First-principles data

SnSi7C2Ge6 in R3m, -0.8% equibiaxial strain in (0001) by GGA-PBEsol => E_strain 1.566 meV per atom, average in-plane stress (σ_xx + σ_yy)/2 (tensile > 0) -1.623 GPa
FeMn4Ni4 in I4/mmm by PET-OMat-S (machine-learned potential) (remark: not the ground state) => incompressibility 112 GPa
Hf3WCo2Ge3 in Amm2 by SevenNet-0 (machine-learned potential) (remark: doubtful: it relaxed to a cell whose proportions differ from the given one's by over 8%) => Voigt–Reuss–Hill shear modulus 42.29 GPa, Hill-averaged Young's modulus 117.3 GPa, ν_H 0.387, aggregate compressional wave velocity V_P 4.347 km s⁻¹, polycrystalline shear wave velocity 1.867 km s⁻¹, Debye temperature from elastic constants 249.0 K
Sr3Ga2As4 in C2/m, +1% axial strain in the [010] direction by BEEF-vdW => density of states N(E) averaged over approximately E_F ± 0.2 eV 0.080 states/eV per atom